compound & space group & method & result \\
\hline
YRuAsO & P4/nmm, tetragonal & linear response in PBEsol & electron-phonon coupling constant λ 0.20 \\
Rb-Au-Zn compound RbAuZn$_2$ & R-3m, rhombohedral & LDA & calculated energy gap 0.00 eV \\